DFT results

Within LDA, tetragonal CsCeO₂ in P4/mmm (+2% strain applied along the [001] axis) is found to have a volume of 21.6 Å³/atom.

Cr3PtSeTe3 in P3m1 was studied in SevenNet-0 (machine-learned potential), where its volume equals 21.9 Å³/atom.

wurtzite GeC in P63mc was studied in PBE, where its volume equals 12.2 Å³/atom.

Within PBEsol, YNbC2 in R-3m is found to have a volume of 12.9 Å³/atom.